Simulation summary

With DFT (LDA), we obtain for cubic CaZrF6 [Fm-3m] an E_form of -4.03 eV/atom.
With DFT (LDA), we obtain for In₃AlP₂As₂ [C2] a volume of 24.8 Å^3/atom.